Q: What does r²SCAN give for Ca2PdC6 in R-3m?
A: The particle elongation (Gibbs–Wulff construction) is 1, the flatness of the equilibrium crystal shape is 4.54, the Wulff area ratio A_{hkl}/A_total for the dominant form is 58 %, the average surface energy γ_avg of the Wulff particle is 0.73 J/m2, the 5 nm particle formation energy is -0.081 eV per atom and the Wulff crystal sphericity is 0.66.